At the DFT-PBEsol level, a V_As^0 center (site 3 of 4) in BeAs2 in P21/c (As-rich case, periodic cell with 48 atoms) shows a defect formation energy of 2.76 eV.

According to DFT (r2SCAN), a V_Al^0 center (next to 4 Al, 2 Ir and 6 Pt) in IrPt2Al3 in I4/mmm (24-site supercell, all Δμ = 0 relative to the elemental phases) has a defect formation energy of 1.63 eV.

At the MACE-MPA-0 (machine-learned potential) level, an In_i^0 center in InAl5PAs5 in P1 (36-site supercell, all Δμ = 0 relative to the elemental phases) shows a defect formation energy of 3.05 eV.

According to DFT (r2SCAN), a V_Pd^0 center (site 1 of 2) in PtPd2Te3Se3 in P3m1 (36-site supercell, all Δμ = 0 relative to the elemental phases) has a defect formation energy of 2.20 eV.

At the DFT (r2SCAN) level, a V_Co^0 center (next to 2 Fe and 6 Mn) in Mn5FeCo6 in Cmmm (36-site supercell, all Δμ = 0 relative to the elemental phases) shows a defect formation energy of 2.57 eV.

According to PET-OMat-S (machine-learned potential), a V_Ti^0 center (site 3 of 3) in Ti5Co4Pd in P4/mmm (40-site supercell, all Δμ = 0 relative to the elemental phases) has a defect formation energy of 1.81 eV.

According to hybrid DFT (HSE06), a V_Ni^0 center in Pd3NiSi4 in Pm (32-site supercell, all Δμ = 0 relative to the elemental phases) (remark: doubtful: it includes the strain energy of another functional's geometry) has a defect formation energy of 2.02 eV.

According to AM05, a neutral Ir vacancy (4-fold site) in Ca2RhIr3Sn4 in P-4m2 (30-atom cell, from the pure elements) (remark: doubtful: it includes the strain energy of another functional's geometry) has a defect formation energy of 0.62 eV.

At the hybrid DFT (HSE06) level, a Pt_Nb^0 center in NbPtPd4 in Cmmm (36-site supercell, all Δμ = 0 relative to the elemental phases) (remark: doubtful: it includes the strain energy of another functional's geometry) shows a defect formation energy of 1.87 eV.

According to WC, a Ru_W^0 center in Ta2WRu in Fm-3m (32-site supercell, all Δμ = 0 relative to the elemental phases) (remark: doubtful: it includes the strain energy of another functional's geometry) has a defect formation energy of -0.24 eV.

At the DFT-PBEsol level, a Co_As^0 center in CoBiAsO5 in P-1 (32-site supercell, all Δμ = 0 relative to the elemental phases) shows a defect formation energy of 1.85 eV.

According to r2SCAN+D3(BJ)-ATM, a H_i^0 center in La2AsTe in R-3m (28-site supercell, all Δμ = 0 relative to the elemental phases) has a defect formation energy of -0.14 eV.

According to rev-vdW-DF2, a V_S^0 center (site 1 of 3) in Sn3Ge4S3Te4 in Cm (42-site supercell, all Δμ = 0 relative to the elemental phases) (remark: doubtful: it includes the strain energy of another functional's geometry) has a defect formation energy of 2.31 eV.

According to DFT (LDA), a V_Bi^0 center in CaRuBi2O8 in P2/m (24-site supercell, all Δμ = 0 relative to the elemental phases) (remark: doubtful: it includes the strain energy of another functional's geometry) has a defect formation energy of 6.36 eV.

According to rev-vdW-DF2, a Cd_Zn^0 center (site 1 of 2) in Cd2ZnS2Se in Cm (24-site supercell, all Δμ = 0 relative to the elemental phases) (remark: doubtful: it includes the strain energy of another functional's geometry) has a defect formation energy of 0.33 eV.

At the DFT (r2SCAN) level, a neutral N-on-Br antisite in Li5NBr2 in Immm (40-atom cell, from the pure elements) shows a defect formation energy of 6.17 eV.

According to DFT-PBEsol, a neutral Ta vacancy (site 3 of 7) in Ta13Cr3 in Amm2 (32-atom cell, Ta-rich) has a defect formation energy of 3.28 eV.

At the DFT (LDA) level, a H_i^0 center in Ni5InTe in P4/mmm (28-site supercell, all Δμ = 0 relative to the elemental phases) (remark: doubtful: it includes the strain energy of another functional's geometry) shows a defect formation energy of -0.43 eV.

At the DFT-PBEsol level, a V_Hf^0 center in Hf2Zr5C7 in R-3m (42-site supercell, all Δμ = 0 relative to the elemental phases) shows a defect formation energy of 9.78 eV.

According to PET-OMat-S (machine-learned potential), a V_In^0 center (site 5 of 6) in In6Ga2P3As5 in P1 (32-site supercell, all Δμ = 0 relative to the elemental phases) has a defect formation energy of 3.27 eV.

At the hybrid DFT (HSE06) level, a V_S^0 center (site 3 of 8) in BePbZn6S8 in Cm (32-site supercell, all Δμ = 0 relative to the elemental phases) (remark: doubtful: it includes the strain energy of another functional's geometry) shows a defect formation energy of 1.86 eV.

According to DFT (r2SCAN), a Zn_Y^0 center in Y2Pt3ZnGa4 in P-4m2 (30-site supercell, all Δμ = 0 relative to the elemental phases) has a defect formation energy of 3.65 eV.

At the DFT-PBEsol level, a neutral Te vacancy (site 2 of 2) in Zn2STe in R3m (32-atom cell, from the pure elements) shows a defect formation energy of 2.60 eV.

At the PET-OMat-S+D3(BJ) (machine-learned potential) level, a V_Bi^0 center in Ga2SbBi in P-4m2 (32-site supercell, all Δμ = 0 relative to the elemental phases) shows a defect formation energy of 1.73 eV.